Sc6CoRu5 (Immm) by r2SCAN → magnetic moment 0.00 Bohr magnetons per atom
LaRhSi (P213) by r2SCAN → Allen-Dynes logarithmic average frequency ω_ln calculated with the r2SCAN functional 11.9 meV, λ⟨ω²⟩ (r2SCAN) 106 meV²